Ti3Fe5As4 (No. 6) by r2SCAN => Ti-3d N(EF) per eV per Ti atom 0.69, Fe-3d N(EF) per eV per Fe atom 0.48, As-4s N(EF) per eV per As atom 0.007, As-4p N(EF) per eV per As atom 0.058